Simulation summary

1. HfV2SnS8 [Pm], ultrathin sheet, 2-layer-thick film: r²SCAN N(E) within ~0.2 eV of EF 0.316 states/eV per atom, spin polarisation of the electronic states near the Fermi level 93.27 %, highest spin moment of any atom 1.238 μ_B
2. Sc4PtNi3 [R-3m], (11-20) facet, film thickness 6.7 Å: PBEsol (remark: doubtful) N(E) within ~0.2 eV of EF 0.767 states/eV per atom
3. Ta4SiSe8 [F-43m], (001) facet, film thickness 5.2 Å: LDA N(E) within ~0.2 eV of EF 0.616 states/eV per atom
4. Sc3AsSe2 [C2/m], (010) surface, 5.7 Å film: vdW-DF2 N(E) within ~0.2 eV of EF 0.580 states/eV per atom
5. Cu5Al2Si [I4/mmm], (100) facet, film thickness 7.5 Å: LDA (remark: doubtful: the cells may differ in a second way, such as a distortion that only some of them made, so their differences needn't come from the stated change) N(E) within ~0.2 eV of EF 0.278 states/eV per atom
6. TiRu5Al4 [P4/mmm], (110) facet, film thickness 6.4 Å: r²SCAN N(E) within ~0.2 eV of EF 0.904 states/eV per atom
7. CoPt3, (111) surface slab, ~11 Å thick, outermost Co replaced by Ti: HSE06 N(E) within ~0.2 eV of EF 0.559 states/eV per atom, spin polarisation of the electronic states near the Fermi level 13.31 %, highest spin moment of any atom 2.533 μ_B
8. Ca2LaGa6 [P6/mmm], (10-10) facet, film thickness 19.1 Å: HSEsol N(E) within ~0.2 eV of EF 0.537 states/eV per atom
9. AuCuZn2 [Pmmn], (100) facet, film thickness 6.6 Å: r²SCAN+D3(BJ)-ATM (remark: doubtful) N(E) within ~0.2 eV of EF 0.353 states/eV per atom
10. L21 TaCo2Ga, (110) facet, film thickness 4.2 Å: WC N(E) within ~0.2 eV of EF 1.025 states/eV per atom, highest spin moment of any atom 0.001 μ_B
11. Ta8Ru [I4/mmm], (110) surface, 6.9 Å film: r²SCAN N(E) within ~0.2 eV of EF 1.056 states/eV per atom
12. YCuBC [P4/nmm]: HSE06 N(E) within ~0.2 eV of EF 0.192 states/eV per atom
13. Ta6CrRu [I4/mmm], (100) surface, 8.9 Å film: PBEsol N(E) within ~0.2 eV of EF 0.968 states/eV per atom
14. YRh2Bi2 [Pmmn], (010) facet, film thickness 7.1 Å: r²SCAN N(E) within ~0.2 eV of EF 0.693 states/eV per atom
15. CaMg5Ag2 [Immm], (010) facet, film thickness 13.0 Å: optB88-vdW N(E) within ~0.2 eV of EF 0.526 states/eV per atom
16. W5RuPt4 [P4/mmm]: LDA N(E) within ~0.2 eV of EF 0.621 states/eV per atom
17. HfIn2 [I4_1/amd], (001) facet, film thickness 13.4 Å: HSE06 N(E) within ~0.2 eV of EF 0.331 states/eV per atom
18. Pt2Au [P-3m1], (0001) facet, film thickness 13.9 Å: SG4 N(E) within ~0.2 eV of EF 1.131 states/eV per atom
19. Ca3Mg2Ag [P4/mmm]: PBEsol N(E) within ~0.2 eV of EF 0.802 states/eV per atom
20. Mn3Co4Ga [I4/mmm], (100) facet, film thickness 7.9 Å: r²SCAN N(E) within ~0.2 eV of EF 0.709 states/eV per atom, spin polarisation of the electronic states near the Fermi level -1.22 %, highest spin moment of any atom 3.606 μ_B
21. NbNi4 [Imma], (001) facet, film thickness 18.3 Å: LDA N(E) within ~0.2 eV of EF 0.665 states/eV per atom
22. CaRuRhC2 [I-4m2], (100) facet, film thickness 7.4 Å: rev-vdW-DF2 N(E) within ~0.2 eV of EF 0.331 states/eV per atom
23. Ru2IrSi3 [P4/mmm], (110) facet, film thickness 4.2 Å: PBEsol (remark: doubtful) N(E) within ~0.2 eV of EF 0.633 states/eV per atom
24. Pt4CuGa [C2/m], (100) surface, 16.5 Å film: PBEsol N(E) within ~0.2 eV of EF 0.659 states/eV per atom
25. CeSbTe, (001) surface slab, ~9 Å thick, outermost Te replaced by Se: optPBE-vdW N(E) within ~0.2 eV of EF 2.212 states/eV per atom, spin polarisation of the electronic states near the Fermi level 88.32 %, highest spin moment of any atom 0.863 μ_B
26. Zr4GaSi, (101) surface slab, film thickness ~8 Å, plane indexed on the ordered lattice, Sn replacing the outermost Ga atoms: rev-vdW-DF2 N(E) within ~0.2 eV of EF 0.888 states/eV per atom
27. BaNbRhAs2 [I-4m2], (100) facet, film thickness 10.2 Å: PBEsol N(E) within ~0.2 eV of EF 0.589 states/eV per atom
28. Ba2ScO4 [I4/mmm]: PBEsol N(E) within ~0.2 eV of EF 1.111 states/eV per atom, isotropic shear modulus μ (Hill approximation) 49.24 GPa, E_Hill 127.1 GPa, elastic modulus C11 186.7 GPa, elastic modulus C12 53.68 GPa, elastic modulus C13 64.19 GPa
29. Pd6NiIn5 [Immm], (001) facet, film thickness 19.4 Å: BEEF-vdW N(E) within ~0.2 eV of EF 0.472 states/eV per atom
30. Hf2TaTe6 [C2/m], ultrathin sheet, 1L nanosheet: rev-vdW-DF2 N(E) within ~0.2 eV of EF 0.468 states/eV per atom
31. Pd3In2As [Cmc2_1], (100) facet, film thickness 11.6 Å: HISS N(E) within ~0.2 eV of EF 0.435 states/eV per atom
32. Nb2Te3 [C2/m], (100) facet, film thickness 12.4 Å: HSE06 N(E) within ~0.2 eV of EF 0.293 states/eV per atom